Calculated properties

Calculations on TaTiIr₁₀ (Pmma, #51) (2:2 superlattice) with DFT-r2SCAN yield a ρ of 20.46 g/cm³, an average nearest-neighbor distance of 2.706 Å, a lattice constant a of 11.65 Å, a lattice parameter b of 3.875 Å, a cell length c of 7.734 Å and a mean Ti–neighbor distance (12 nearest neighbors) of 2.727 Å.